hexagonal Al₃Ir in P6₃/mmc, Pd_Ir center, with 25% palladium
functional: vdW-DF2
DOS within ~0.4 eV of EF: 0.246 states/eV per atom

δ′-NbN, F_N center, 1 out of 18
functional: DFT (LDA)
DOS within ~0.4 eV of EF: 0.260 states/eV per atom

tetragonal PtTa₄ in I4/m
functional: r²SCAN+rVV10+SOC
DOS within ~0.4 eV of EF: 0.703 states/eV per atom

monoclinic Mo₂Ti₃C₅ in C2/m
functional: WC
DOS within ~0.4 eV of EF: 0.379 states/eV per atom

monoclinic Ti₂WSiC₄ in Pm, Ge_C center (next to 1 Si, 2 Ti and 1 W), 1 out of 16
functional: SCAN+rVV10
DOS within ~0.4 eV of EF: 0.332 states/eV per atom

Mg2AuZn3 in Fmmm
functional: HISS
DOS within ~0.4 eV of EF: 0.232 states/eV per atom

hexagonal In₄Ni₂Sc₃ in P6̄, V_Ni[0] center (9-fold site), supercell of 27 atoms
functional: BEEF-vdW
DOS within ~0.4 eV of EF: 0.538 states/eV per atom

phi-AgIn2 in I4/mcm, Au substituting for In, 1 in 16
functional: HSEsol
DOS within ~0.4 eV of EF: 0.323 states/eV per atom

trigonal In₄Au₃Sb₂ in P3m1, Inᵢ[0] center, supercell of 36 atoms
functional: DFT-r2SCAN
DOS within ~0.4 eV of EF: 0.315 states/eV per atom

orthorhombic PdRh₃Ba₂Sb₄ in C222, Cd_Sb center (site 2 of 3), 1 out of 12
functional: DFT-HSE06
DOS within ~0.4 eV of EF: 0.444 states/eV per atom

purple plague (Al₂Au), Mn_Al center, 1 out of 16
functional: DFT (LDA)
DOS within ~0.4 eV of EF: 0.342 states/eV per atom
spin polarization near EF: -3.76 %
M_tot per cell: 3.74 μ_B
highest spin magnetic moment among all atomic sites: 3.885 μ_B

orthorhombic Sn₃CuAg₁₁Sb in Pmm2, V_Ag[0] center (site 6 of 6), supercell of 32 atoms
functional: DFT-PBEsol
DOS within ~0.4 eV of EF: 0.279 states/eV per atom

rhombohedral Al₆ZnPdSr₂ in R3̄, Pb_Al center, 1 out of 24
functional: DFT-PBEsol
DOS within ~0.4 eV of EF: 0.322 states/eV per atom

cubic Cu₂Ag in Fd3̄m, V_Ag[0] center, supercell of 24 atoms
functional: SCAN
DOS within ~0.4 eV of EF: 0.293 states/eV per atom

rhombohedral CrMo₃Hf₂ in R3̄m
functional: DFT-PBEsol
DOS within ~0.4 eV of EF: 0.636 states/eV per atom

tetragonal Al₈Cr in I4/mmm, Hᵢ[0] center, supercell of 27 atoms
functional: DFT-HSE06
DOS within ~0.4 eV of EF: 0.348 states/eV per atom
spin polarization near EF: 4.88 %
M_tot per cell: 11.61 μ_B
highest spin magnetic moment among all atomic sites: 3.636 μ_B